First-principles data

alpha-LiFeO2-type lithium indium oxide by PBE => magnetic moment per atom 0.0 μB/atom
Cd2ZnTeO6 [P21/c] by G0W0 with the Wannier-Mott model (from r²SCAN) => lowest direct exciton energy (G0W0+BSE) 3.05 eV
Pa4N6S [R-3m] by r2SCAN => mass density 10.25 g/cm3, formation energy with respect to competing phases -37 meV/atom, cohesive energy E_c 7.21 eV/atom
Ni3Be2Si2 [R-3m] by r2SCAN => mass density 5.69 g/cm3, formation energy with respect to competing phases 14 meV/atom, cohesive energy E_c 4.86 eV/atom, DOS at the Fermi level 0.27 per eV per atom
K6ZnS4 [P63mc] by HSE06 => calculated E_g^dir 3.00 eV
Sr2Mg3Ag [R-3m], wavelength: 300, thickness: 10 by PBE => lowest plasma energy ħω_p over all polarisations 4.03 eV, reflectance at 300 nm 43 %, localized surface plasmon resonance quality factor −ε_1/ε_2 at 300 nm 0.63, L* colour parameter 91, a* (redness/greenness) -3, b* 16
Ta2ZnC [P6_3/mmc] by r2SCAN => E_f -0.4 eV/atom
KBiNb2O7 [P1] by HSE06 (remark: without LO-TO splitting) => highest phonon wavenumber at q = 0 (without LO–TO splitting) 984 cm^-1
Rh2PtBe4 [I4/mmm] by r²SCAN+rVV10 => E_f -0.7 eV/atom
V2Mo2O11 [C2] by r²SCAN+rVV10 => min. optical phonon freq. 66 cm^-1, highest phonon frequency at Γ with the non-analytical term correction 1069 cm^-1
VMo2P [I-42m] by r²SCAN, from the Fermi surface => average unscreened plasma frequency 1.89 eV
NaAlSeS [C2/c] by DD-r²SCANH with spin-orbit coupling => minimum direct energy gap less the fundamental gap with the dielectric-dependent hybrid DD-r²SCANH 0.05 eV